## Mn5Fe6Si in Immm
DFT-r2SCAN results
enthalpy of formation: 0.15 eV atom⁻¹